First-principles data

compound & case & method & remark & stable charge with the Fermi level at the VBM of amorphous InGaZn4O7 [e] & stable charge with the Fermi level at the CBM of amorphous InGaZn4O7 [e] \\
\hline
Zn on Hf's site near the interface of amorphous HfO2 on amorphous InGaZn4O7 & 1.0 Å into the amorphous HfO2 from interface 2, at a site bonded to 7 O & HISS & one site in one model; shallow levels aren't counted; includes a wider rearrangement of the stack & 2 & -2 \\